Calculated properties

CoIrAl2 in P4/mmm, 4 + 4 superlattice
functional: PBEsol
density: 10.24 g/cm³
mean distance to the nearest neighbour: 2.509 Å
lattice constant a: 2.922 Å
lattice constant c: 23.18 Å
mean distance from Co to its 8 nearest neighbours: 2.476 Å
mean distance from Ir to its 8 nearest neighbours: 2.573 Å

ordered In0.5Ga0.5As in P3m1, periodic 2/2 multilayer
functional: r2SCAN
density: 5.420 g/cm³
mean distance to the nearest neighbour: 2.519 Å
lattice constant a: 4.151 Å
lattice constant c: 13.73 Å
mean distance from In to its 4 nearest neighbours: 2.603 Å
mean distance from Ga to its 4 nearest neighbours: 2.506 Å

TaTi in Pm-3m, periodic 1/1 multilayer
functional: r2SCAN
density: 10.91 g/cm³
mean distance to the nearest neighbour: 2.828 Å
lattice constant a: 3.266 Å
mean distance from Ta to its 8 nearest neighbours: 2.828 Å
mean distance from Ti to its 8 nearest neighbours: 2.828 Å

FeNiZn4CdAg in Pmm2, periodic 2/2 multilayer
functional: PBEsol
density: 8.908 g/cm³
mean distance to the nearest neighbour: 2.669 Å
lattice constant a: 3.738 Å
lattice constant b: 5.451 Å
lattice constant c: 10.91 Å
mean distance from Cd to its 12 nearest neighbours: 2.712 Å